{"formula": "hexagonal close-packed Re", "case": "r2SCAN-relaxed structure", "xc": "GGA-PBEsol", "remark": "the lattice has imaginary phonons at 295 K in one or more functionals", "Fermi velocity averaged over the Fermi surface [×10⁵ m/s]": 7.00}
{"formula": "InGaZnO₄ (indium gallium zinc oxide)", "sg": "P2/m, monoclinic", "case": "substitutional N on the O site complexed with an O monovacancy, two O sites in an ordered cation arrangement, one with 2 Ga + 2 Zn neighbours (mean distance 2.03 Å), the other with 3 In + 1 Zn (mean distance 2.12 Å), net moment of 1 μB in charge state +2 and 0 μB in charge state +1, taking the metastable configuration of charge state +1", "xc": "DD-r2SCAN", "remark": "the pair isn't bound at some charges; such values missed their lab check", "Franck–Condon shift dFC in charge state +2, from the geometry of charge state +1 [eV]": 1.19, "HR factor, q = +2, starting at the q = +1 geometry": 48, "effective phonon frequency ħΩ for charge state +2 in the +2/+1 configuration coordinate diagram [meV]": 21, "Franck–Condon shift dFC in charge state +1, from the geometry of charge state +2 [eV]": 1.11, "HR factor, q = +1, starting at the q = +2 geometry": 43, "effective phonon frequency ħΩ for charge state +1 in the +2/+1 configuration coordinate diagram [meV]": 22}
{"formula": "F⁻ formation from gaseous SiF₂BrI by electron-induced ion-pair dissociation, leaving SiFBrI⁺", "xc": "PBE0-D3(BJ)//ωB97X-D3(BJ)", "remark": "not checked against measurements", "0 K thermochemical limit for the reaction [eV]": 10.85}
{"formula": "OH-terminated α-quartz SiO₂(0001) with 9.7 OH nm⁻² as geminal silanols", "case": "surface O atom (bonded to Si, and to Zr of the adsorbate; accepting an H bond from O; 0.3 Å above the adsorbate-free surface's top heavy atom) beside reacted Zr(NEtMe)4 (turned into C12H33N4Zr (with H from the slab, on O)), at a coverage of 0.70/nm²", "xc": "PBEsol ΔSCF on r2SCAN+rVV10 geometries", "remark": "its lab check passed, but had no case like this; other products may be lower", "EB(O 1s) (adsorbate-free surface E_vac = 0, calibrated to one experimental line) [eV]": 536.13, "ΔBE(O 1s) vs. the substrate peak [eV]": -1.85}
{"formula": "reaction Ni(iPr-dad)2* → Ni(CH3CH(CH3)NCHCHNC(CH3)CH3)(iPr-dad)* + H* on Ni/Si-terminated NiSi(111) precovered with 13.0 Si per nm²", "case": "1.54 nm² cell, iPr-dad: 1,4-diisopropyl-1,4-diazabutadiene", "xc": "RPBE//rev-vdW-DF2", "remark": "the search may have missed a lower arrangement of the layer; the reactant is unbound in this method, so this means little", "activation energy from the adsorbed reactant [eV]": 0.96}
{"formula": "unsupported 6-cation-layer ZrO₂ (100) slab cleaved from the monoclinic P21/c phase", "case": "adsorbate density 2 HF/28 Å² on each face", "xc": "r2SCAN on r2SCAN+rVV10 geometries", "remark": "not checked against measurements; sensitive to the arrangement of H", "abs(E_vac(top face) − E_vac(bottom face)) [eV]": 0.00}
{"formula": "SiF₃-OSi(NH₂)₃ + OH⁻ reaction in water (Si–O cleavage, silicon oxynitride cluster model)", "case": "microsolvated by 3 extra waters, 1 mol/L etchant, associative route", "xc": "ωB97M-V/C-PCM//B3LYP-D4", "remark": "this method missed its lab check; the change with temperature is unreliable", "log10 of the pseudo-first-order Eyring rate constant per bond in s⁻¹ at 80 °C and 1 mol/L etchant": 3.8}
{"formula": "clean TiN(100)", "case": "surface Ti atom (bonded to 5 N, and to Br of the adsorbate; 0.1 Å below the adsorbate-free surface's top heavy atom; one of 4 alike) beside intact adsorbed HfBr4, at a coverage of 0.86/nm²", "xc": "r2SCAN ΔSCF on r2SCAN+rVV10 geometries", "remark": "its lab check passed, but had no case like this", "ΔBE(Ti 2p3/2) vs. the substrate peak [eV]": 0.03, "initial-state Ti 2p3/2 chemical shift referenced to the substrate signal [eV]": 0.09, "final-state (screening) contribution to the Ti 2p3/2 binding energy shift from the substrate line [eV]": -0.06}